DFT results

| Formula | Space group | Theory | Magnetic moment per atom [Bohr magnetons per atom] |
|---|---|---|---|
| V2Cu2O6Te | C2/m | PBE+U | 0.36 |